First-principles data

At the HSE06 level, hydrogen interstitial in melt-quenched amorphous InGaZnO4 (3 K/ps) (number of atoms: 168, sample index: 8) (remark: a learned potential made the glass; not checked against measurements; the RPA puts such levels lower in energy) shows an E_c − E(+1/-1) between the ground-state sites of the two charge states (q = -1: hydride only) of -0.80 eV and a depth of the thermodynamic transition level ε(+1/-1) below the CBM, using the most stable site for each charge of -0.77 eV.